Simulation summary

VASP (PBEsol, Makov-Payne) predicts that four-coordinate vacancy with Nb and Mg neighbors in HfO$_{2}$ (Δμ(O) = −1.8 eV) has a thermal ionization energy of the first trapped electron of 1.52 eV, an optical ionisation energy of the first captured electron of 2.45 eV and a U (correlation energy) of 0.496 eV.
VASP (PBEsol, Makov-Payne) gives fourfold vacancy beside Ga in Y2O3 at Δμ(O) = −3 eV a thermal ionization energy of the first trapped electron of 1.60 eV and an optical ionisation energy of the first captured electron of 2.63 eV.
DFT-HSE06 gives three-coordinated O vacancy next to Nb and Sr dopants in ZrO$_{2}$ (Δμ(O) = −1 eV) a thermal ionization energy of the first trapped electron of 1.97 eV, a relaxation energy E$_{rel}$ of the first electron of 0.981 eV, a U (correlation energy) of 0.630 eV and an E$_{b}$ of 1.84 eV.